Computed values

crystal & space group & case & theory & remark & result & experiment \\
\hline
Zr6GeSb2 & P-62m & P-62m order with 50% unlike pairs & r²SCAN & - & a 7.589 Å; unit cell dimension c 3.957 Å; D_calc 7.265 g/cc; average nearest-neighbor distance ⟨dNN⟩ 2.865 Å & - \\
La2Cr3Si & P63/mmc & - & r²SCAN & doubtful & average nearest-neighbor distance ⟨dNN⟩ 2.551 Å & - \\
Rb2KCu3Bi2 & R-3m & - & PBEsol+D3(BJ) & - & calculated min. direct gap 1.185 eV & - \\
C6H18N8O6Se2 & P-1 & - & DD-PBE0 & - & calculated band gap 5.26 eV & - \\
Ag2MgS2 & P21/c & - & GGA-PBEsol & - & average volume per atom 19.2 Å³ per atom & - \\
BaCaNH & P63mc & +1.2% uniaxial strain along [0001] & vdW-DF-cx & doubtful & hole effective mass mh* harmonically averaged over directions 1.740 mₑ & - \\
stannic oxide & I4/m & - & GGA-PBEsol & - & effective mass of electrons 0.30 mₑ & SnO2 (P42/mnm): electron mass 0.3 m_e (density-of-states) \\
Ag2AlBSe4 & I-4 & - & HSE & - & average volume per atom 21.9 Å³ per atom & - \\
rocksalt barium monoxide & - & - & DFT-LDA & - & bulk modulus B0 85 GPa & bulk modulus 66.2 GPa (halite, isothermal) \\
Al2Se3S2 & Cm & on the lattice of Ga2Se3S2 & GGA-PBEsol & - & effective mass of electrons 0.61 mₑ & - \\
LiSr2AuO4 & P4/mmm & -1% biaxial strain in the (001) plane & mBJ & - & effective mass of electrons 1.40 mₑ & - \\
Zn2SSe & Cm & +0.5% uniaxial strain along [100] & Stillinger-Weber (force field) & - & strain energy 0.136 meV/atom; uniaxial stress σ (positive in tension) 0.419 GPa & - \\